Computed values

Within r2SCAN+rVV10//rev-vdW-DF2, the decomposition of adsorbed Ta(NH3)F2 to adsorbed Ta(NH2)F2 and adsorbed H on the nitrogen-terminated (10-11) face of ε-TaN (remark: this method puts whole depositions too far uphill) is found to have a surface reaction energy ΔE, each adsorbate in its own cell of -1.49 eV.

Within RPBE//rev-vdW-DF2, the fragmentation of adsorbed MoO2Cl2 into adsorbed MoOCl2 and one oxygen adatom on the Si-terminated (112) face of tetragonal MoSi2 with silicon predeposited at an areal density of 16.9 atoms/nm² (1.24 nm² surface supercell) (remark: the surface itself rearranges; the layer rearranges into a lower form than its reference; the layer has a lower arrangement that the search missed; the saddle has no imaginary mode on a rigid slab; counts from the reactant's rearranged layer; the top may be too high, as its layer is in a higher form than the reactant's; the saddle is mainly another motion than the bond's breaking; further bonds break past the saddle) is found to have a barrier height from the adsorbed reactant to the transition state of 0.52 eV.

An In atom (with a share of the trapped electrons; neighbours O at 2.14, 2.17, 2.20 and 2.32 Å; nearest metal In at 3.04 Å; 5.16 Å from the defect) at interstitial H (charge -1; as a hydroxyl; nearest metals In at 2.4 Å, Ga at 2.5 Å, In at 2.5 Å, In at 2.7 Å and Ga at 3.0 Å) in amorphous In-Ga oxide (In:Ga = 1:1) was studied in r2SCAN meta-GGA (remark: not checked against measurements; a learned potential made the glass; metals trap two of the electrons, and in HSE06 such forms are almost never as stable as charge +1; includes a lasting rearrangement of the glass; without the cell's charged background, about 0.2 eV higher per unit of positive charge; with the core hole its sign may differ), where its initial-state In 1s core-level binding energy shift relative to the In average in the defect-free film equals 0.05 eV and its change in the atom's initial-state In 1s binding energy on introducing the defect equals 0.53 eV.

Within r2SCAN+rVV10, ZrO2 (Pca2₁) doped with Ce at 6.25% of the cation sublattice ((111) layer biaxially strained by -3%, one Zr30Ce2O64 quasirandom cell, no configurational averaging) is found to have a mean net Bader charge of Ce of 2.41 e, a mean net Bader charge of Zr of 2.68 e and a mean net Bader charge of O of -1.33 e.

the gas-phase dissociative ionization e⁻ + SiEt2Cl → SiEtCl + C2H5⁺ + 2 e⁻ was studied in r2SCAN-D4//ωB97X-D3(BJ) (remark: not checked against measurements), where its thermochemical threshold at 0 K equals 10.60 eV.

Within B3LYP-D4/C-PCM, the second intermediate in the aqueous cleavage of the Ge-Si bond of Ge(SiH3)(OH)2-SiH3 (a cluster model of SiGe) by F⁻ (2 further explicit waters, etchant at 1 mol/L, associative path; at this point: with the bond broken and a new group on the center) is found to have a Ge–Si distance to the leaving group of 4.091 angstrom, an internuclear separation R(Ge–F) of the new bond of 1.805 angstrom and a bond angle between the newly attached and departing groups of 104 degrees.

Within detailed balance with unit sticking on rev-vdW-DF2, C2H2 adsorbed on Al/Rh-terminated RhAl(110) (remark: this method missed its lab check on binding energies) is found to have a log10(k_des/s⁻¹) at 200 °C of -7.7, a log10(k_des/s⁻¹) at 300 °C of -3.4 and a log10(k_des/s⁻¹) at 400 °C of -0.4.

Within rev-vdW-DF2, TiHCl3* → TiCl3* + H* on the Al-terminated Al3Ti(110) surface (remark: this method puts whole depositions too far uphill) is found to have a surface reaction energy ΔE, each adsorbate in its own cell of 0.40 eV.

initially clean Mo(100) after adsorption of 5.1 F atoms per nm² (surface unit cell of 0.79 nm²) was studied in rev-vdW-DF2//r2SCAN+rVV10 (remark: r2SCAN+rVV10 missed its lab check on level shifts; r2SCAN+rVV10's magnetism here may be an artefact), where its Φ equals 4.91 eV and its work function shift with respect to the unmodified surface equals 0.55 eV.

Within transition-state theory on HSE06-D3(BJ)//r2SCAN+rVV10, tricarbonyl(trimethylenemethane)ruthenium adsorbed on a full inhibitor layer of acetylacetone (enol) (bound by Hacac + OH* → C5H7O2* + H2O; 2.0 per nm²) on a-TiO2 with a surface OH coverage of 4.1 per nm² (1.46 nm² surface unit cell) (remark: not checked against measurements; one patch of a glass that a learned potential made; with estimated vibrations) is found to have an activation energy of non-dissociative desorption at 250 °C (Arrhenius) of 0.82 eV, a log10 k_des (k_des in s⁻¹) for desorption of the intact molecule at 150 °C of 7.8, a log10 k_des (k_des in s⁻¹) for desorption of the intact molecule at 250 °C of 9.7 and a log10 k_des (k_des in s⁻¹) for desorption of the intact molecule at 350 °C of 10.9.

Si–Si bond rupture in aqueous medium with HF2⁻ as the etching species (silicon represented by the cluster Si(SiH3)(OH)F–SiH3) (microsolvated by 3 extra waters, 1 mol/L etchant, associative route) was studied in ωB97M-V/SMD//B3LYP-D4 (remark: this method missed its lab check), where its G(reactant complex) − G(separated reactants) at 25 °C equals 18.7 kJ/mol, its Gibbs free energy difference ΔG at 25 °C of transition state 1 (Si-F formation accompanied by H transfer) with respect to the sum of the isolated reactants equals 22.3 kJ/mol, its Gibbs free energy of the first intermediate (adduct) relative to the separated reactants at 25 °C equals 5.2 kJ/mol, its ΔG(separated reactants → TS2) for Si–Si bond cleavage at 25 °C equals 51.5 kJ/mol, its Gibbs free energy of the second intermediate (bond cleaved, new group on the central atom) relative to the separated reactants at 25 °C equals 42.1 kJ/mol and its relative free energy of TS3 (2 H transfers, 25 °C, isolated reactants = 0) equals 46.1 kJ/mol.

Within r2SCAN + Landauer transport, the B20 CoSi(001) / 7 atomic planes of Ta-terminated rock-salt TaN(111) / B20 CoSi(001) junction (stacking sequence from the bottom, 5:12:5 surface-cell match, coherency strain at most 2.7%, relative azimuthal rotation of close-packed rows between neighbours 7° then 7°) (remark: this method missed its lab check on sharp joins of pure metals; an idealized interface; may not be converged; sensitive to the cell, as the crystal has few channels) is found to have a spin-resolved specific resistance (spin up) of 96.4 fΩ m² and a spin-down channel area-specific resistance of 102 fΩ m².

Within r2SCAN meta-GGA, interstitial O at the B20 CoSi(001)/Ti-terminated TiN(111) interface (1 solute per 1.15 nm², 6:15 surface unit cell match, twist angle 0°, TiN strain 1.5% and -2.4%) (remark: this method missed its lab check; an idealized interface, with no sites tried inside the TiN; may not be fully relaxed; the host has moments that may be an artifact; the interface was relaxed in a higher electronic state; the conductor would break within itself first) is found to have a Rice-Wang embrittlement energy per solute atom, signed negative for embrittlers and positive for cohesion enhancers, solute ending up on the CoSi fracture surface of -0.05 eV and a ΔW_sep/A, solute on the CoSi fracture surface of -0.01 J m-2.

Within RPBE//r2SCAN+rVV10, the reaction Zn* + 2 HCl(g) + 2 PEt3(g) → Zn vacancy holding 2 H + ZnCl2(PEt3)2(g) at a top Zn atom (originally bonded to 3 O) on bare (10-10) face of hexagonal wurtzite ZnO (surface unit cell of 1.34 nm²) (remark: not checked against measurements) is found to have an overall reaction energy, normalized per atom removed of -2.82 eV.

The reaction O-H* + Ru(PhEt)(Et-chd) → O-Ru(PhEt)(Et-chd·H)* (Ru(PhEt)(Et-chd) = (1-ethyl-1,4-cyclohexadiene)(ethylbenzene)ruthenium) at a full inhibitor layer of trimethoxy(propyl)silane (bound by Si(nPr)(OMe)3 + H* → SiC5H13O2* + CH4O; 2.8 per nm²), less one molecule per cell, on a-SiO2 with a surface OH coverage of 4.1 per nm² (1.45 nm² surface unit cell) was studied in HSE06-D3(BJ)//r2SCAN+rVV10 (remark: not checked against measurements; from a constrained structure, not a true saddle; one patch of a glass that a learned potential made; the slab has a lower form), where its TS energy relative to separated reactants equals 1.43 eV, its barrier height measured from the adsorbed state equals 2.45 eV and its TS energy on the inhibited surface relative to that on the uninhibited surface, each at its best site equals 2.23 eV.

the gas-phase dissociation HfCl3(NHMe) → HfCl2(NHMe) + Cl was studied in B2GP-PLYP-D3(BJ)//ωB97X-D3(BJ) (remark: not checked against measurements), where its BDE at 0 K equals 5.34 eV.